First-principles data

rhombohedral Sc₃CrS₆ (R3̄, No. 148) by TASK -> maximum atom-resolved spin moment 2.997 Bohr magnetons
monoclinic FeCr₂Se₄ (010) surface (C2/m, No. 12), 9.0 Å film by r2SCAN -> maximum atom-resolved spin moment 3.414 Bohr magnetons
hexagonal Gd₂O₃ (0001) surface, 17.5 Å film by LDA -> maximum atom-resolved spin moment 6.870 Bohr magnetons
VTlF₂, (112̄0) thin film, about 10 Å thick (on the ordered crystal's own axes), with Ga for the outermost Tl by r2SCAN -> maximum atom-resolved spin moment 2.426 Bohr magnetons